Crystal, Symmetry, Theory, Remark, Calculated band gap [eV], measured
ZnGeTeO6, P4_2nm, DD-r2SCANH with spin-orbit coupling, -, 3.65, -
Ba3Ti2O7, I4/mmm, HSE06, -, 3.42, -
NaCuMnSe2, P3m1, r2SCAN+rVV10, -, 1.15, -
spinel cadmium indium selenide, -, HSE06, -, 1.14, "CdIn2Se4 (α, P-42m): band gap 1.55 eV (indirect, photoconductivity)"
Cs3BS3, P21/c, HSE06, -, 3.54, -
Mn2TeO6, P4_2/mnm, HSE06, -, 2.37, -
Cd3Ta(H2PO3)8·4H2O, P1, r2SCAN+rVV10, -, 0.57, -
Sc2(CN2)3, R-3c, evGW0, -, 6.02, -
ReC4O4Cl, P2_1/c, HSE06, -, 3.77, -
Ba4Ag4Si2Te9, Pbam, HSE06, -, 0.97, -
Ag2Ti4O9, C2/m, an optimally tuned hybrid with spin-orbit coupling, -, 4.37, -
CaLaPd2In4, Amm2, r2SCAN, -, 0.00, -
zinc gallium sulfide (ZnGa2S4), P-42m, an optimally tuned hybrid with spin-orbit coupling, -, 3.68, -
NdSmTe3, Pnma, r2SCAN+rVV10, 4f levels left out, 0.17, -
PbHf2O5, Cmmm, G0W0 with spin-orbit coupling, -, 2.69, -
PdAl35N36, P3m1, r2SCAN, -, 0.99, -